Computed values

amorphous Al2O3 with 7.2 OH/nm², reaction C5H9O2* + H* → tBuCOOH at a full inhibitor layer of pivalic acid (bound by tBuCOOH + OH* → C5H9O2* + H2O; 3.6 per nm²), 1.11 nm² cell | rev-vdW-DF2//r²SCAN+rVV10 (remark: r2SCAN+rVV10 missed its lab check on layers' densities and losses; one patch of a glass that a learned potential made; the slab has a lower form) | activation barrier 0.87 eV | reaction energy (to the adsorbed products) 0.42 eV | reaction energy (to the separated products) 1.41 eV | desorption energy of the gaseous product 0.99 eV
gaseous RuH3, name: ruthenium trihydride | CCSD(T)//ωB97X-D3(BJ) (remark: not checked against measurements; a ground state's spin is unsure) | adiabatic electron affinity 1.10 eV | anion vertical detachment energy 1.08 eV
amorphous indium gallium zinc oxide with an atomic ratio of In:Ga:Zn = 1:3:2, O atom (bonded to 2 In and 1 Ga at 1.90 to 2.22 Å), defect-free, quenched sample 2 | LAK on r²SCAN geometries (remark: such values missed their lab check; a learned potential made the glass) | quadrupole coupling C_Q of ¹⁷O 4.72 MHz
InGaZnO4 [P2/m], complex of a hydrogen interstitial and a native oxygen interstitial (H(i)–O(i)), with its cations ordered, in its lowest form at each charge | HSE06 hybrid DFT (remark: the pair may not be bound; the supercell may bias an open shell's anisotropy; not checked against measurements) | lowest principal value of the elastic dipole (positive if it expands the crystal) (charge +2, Fermi level at the valence band top) 10.7 eV | middle principal value of the elastic dipole (positive if it expands the crystal) (charge +2, Fermi level at the valence band top) 14.3 eV | highest principal value of the elastic dipole (positive if it expands the crystal) (charge +2, Fermi level at the valence band top) 37.5 eV
N-decorated O vacancy near the interface of amorphous Al2O3 on amorphous InGaZnO4, 1.2 Å into the amorphous Al2O3 from interface 1 | HSE06 hybrid DFT (remark: one site in one model; a metastable level; includes a wider rearrangement of the stack; an unsure charge correction; this method missed its lab check) | transition level above valence band of amorphous InGaZnO4 (+4/+3) 1.47 eV
unsupported 8-cation-layer HfO2 (100) slab cleaved from the tetragonal P42/nmc phase, indexed on a 3.6 × 3.6 × 5.2 Å cell, with 3 × (O replaced by 2 F) on each face per 37 Å² cell | r²SCAN+rVV10 (remark: not checked against measurements; it may have no barrier to the lower form; only metastable) | effective coordination number in cation layer 7 (counted from the face with the higher vacuum level) 6.9 | effective coordination number in cation layer 8 (counted from the face with the higher vacuum level) 5.8
reactant complex of the gas-phase oxidative addition Rh(acac)(CO) + HCl → RhH(acac)Cl(CO), singlet; acac: acetylacetonate | ωB97X-D3(BJ) | Cl-H distance (bond that the reaction breaks) 1.30 Å | Cl-H Mayer bond order (bond that the reaction breaks) 0.92 | Rh-Cl distance (bond that the reaction forms) 2.39 Å | Rh-Cl Mayer bond order (bond that the reaction forms) 0.46 | Rh-H distance (bond that the reaction forms) 2.68 Å | Rh-H Mayer bond order (bond that the reaction forms) 0.00
gaseous Pb(OH), name: hydroxolead | ωB97X-D3(BJ) | Hirshfeld charge on the Pb atom 0.30 e | Hirshfeld charge on the hydroxo ligand -0.30 e | Hirshfeld spin population on the Pb atom 0.95 | Hirshfeld spin population on the hydroxo ligand 0.04
amorphous Ga-Zn-O with Ga:Zn = 1:5, O atom (neighbours Zn at 1.86 Å (which has 4 O), Zn at 1.87 Å (3 O), Zn at 1.95 Å (4 O); 2.81 Å from the defect) at an O vacancy holding two H (charge 0; as two H on metals; the missing O was bonded to 4 Zn; nearest metals Zn at 1.7 Å, Zn at 1.8 Å, Zn at 2.8 Å, Zn at 2.9 Å and Zn at 3.7 Å) | r2SCAN meta-GGA (remark: such values missed their lab check; a learned potential made the glass) | quadrupole coupling C_Q of ¹⁷O 4.07 MHz | field-gradient asymmetry η 0.57
gaseous ZrF4(PMe3), name: tetrafluoro(trimethylphosphine)zirconium | binary-encounter-Bethe (BEB) theory on Hartree-Fock orbitals with an ωB97M-V threshold (remark: not checked against measurements; Hartree-Fock's electronic state may differ from DFT's) | total electron-impact ionization cross section at 70 eV 17.2 Å² | total electron-impact ionization cross section at 100 eV 17.6 Å² | total electron-impact ionization cross section at 200 eV 15.1 Å² | total electron-impact ionization cross section at 500 eV 9.43 Å² | total electron-impact ionization cross section at 1000 eV 5.87 Å²
amorphous Ga-Zn-O with Ga:Zn = 1:2, Zn atom (bonded to 4 O at 1.90 to 2.25 Å), defect-free, quenched sample 2 | r²SCAN with semicore states (remark: such values missed their lab check; a learned potential made the glass) | quadrupole coupling C_Q of ⁶⁷Zn -27.7 MHz
bare Si(001) slab with the (2×1) reconstruction, band of the Si-C stretch of CH3 bonded to Si (mixed with the wag of SiH2 bonded to C and Ge; one mode per cell) at the reacting site after the step SiH3CH3(g) → SiH2CH3* + H* (at neighbouring atoms of two dimers in one row (bare Ge and bare Ge)), 2.4 nm² cell | r²SCAN+rVV10 (remark: the product may have lower forms) | harmonic wavenumber 706 cm-1 | harmonic wavenumber with D in place of H 629 cm-1